First-principles data

DFT (r2SCAN) run on Zr8Pd3Zn (space group P4/mmm) finished: ⟨q_Bader⟩(Pd) = -1.54 e, ⟨q_Bader⟩(Zn) = -1.15 e
DFT (r2SCAN) run on Ti2Mn2RhIrGa2 (space group P-4m2) finished: ⟨q_Bader⟩(Ti) = 1.35 e, ⟨q_Bader⟩(Mn) = 0.33 e, ⟨q_Bader⟩(Rh) = -1.43 e, ⟨q_Bader⟩(Ir) = -1.86 e, ⟨q_Bader⟩(Ga) = -0.04 e